DFT results

We ran HSE06 on Pb2O3 (space group P21/c) (uniaxial strain ε = +2% along [100]) and found that its computed direct gap Eg,dir is 2.168 eV.
We ran evGW0@r2SCAN on kesterite-type Cu2ZnSnS4 (uniaxial strain ε = +3% along [001]) and found that its computed direct gap Eg,dir is 1.000 eV.
When RbAsH2 (space group Imm2) is calculated with PBE0, the computed direct gap Eg,dir is 3.064 eV.
We ran DSH on Cs2NaLiTe2 (space group P-4m2) and found that its computed direct gap Eg,dir is 3.906 eV.
When BaAuSeF (space group P4/nmm) is calculated with DD-RSH-CAM, the computed direct gap Eg,dir is 1.515 eV.
We ran HSE06 on In2AlNP2 (space group I-4m2) (at the lattice parameters of In2AlNAs2) and found that its computed direct gap Eg,dir is 0.580 eV.
We ran DD-r2SCANH on CdN6 (space group C2) and found that its computed direct gap Eg,dir is 4.955 eV.
We ran TM on 2H delafossite YCuO2 and found that its computed direct gap Eg,dir is 2.693 eV.